Calculated properties

the polar dissociation of an isolated ClF₃ molecule to ClF₂⁺ and F⁻ by electron impact was studied in PBE0-D3(BJ)//ωB97X-D3(BJ) (remark: not checked against measurements), where its thermodynamic energy threshold E_thr at 0 K equals 9.57 eV.

Within ωB97M-V//ωB97X-D3(BJ), the dissociative (e,2e) reaction of gas-phase MoF₃Cl₃ leading to neutral MoF₃Cl₂ and the Cl⁺ ion (remark: not checked against measurements) is found to have a thermodynamic energy threshold E_thr at 0 K of 14.31 eV.

the gas-phase dissociative ionization e⁻ + SiMe3(NCO) → SiMe3 + NCO⁺ + 2 e⁻ was studied in ωB97M-V//ωB97X-D3(BJ) (remark: not checked against measurements), where its thermodynamic energy threshold E_thr at 0 K equals 17.09 eV.

dissociative electron attachment to gas-phase In(OH) giving In⁻ + OH was studied in r²SCAN-D4//ωB97X-D3(BJ) (remark: not checked against measurements; an atom's spin-orbit lowering may be too small), where its thermodynamic energy threshold E_thr at 0 K equals 3.51 eV.